{"formula": "F6KPdRb2", "sg": "I4/m, no. 87", "case": "neutral F_i, 30-atom cell, from the pure elements", "xc": "r2SCAN", "formation energy E_f [eV]": -1.28}
{"formula": "CaFeGe2Ir(100) surface", "sg": "I-4m2, no. 119", "case": "8.1 Å film", "xc": "HSE06", "mean density of states in a window of roughly ±0.2 eV centred on E_F [states/eV per atom]": 0.307, "spin polarization P close to the Fermi level [%]": 23.82, "maximum site-projected spin moment [Bohr magnetons]": 3.016}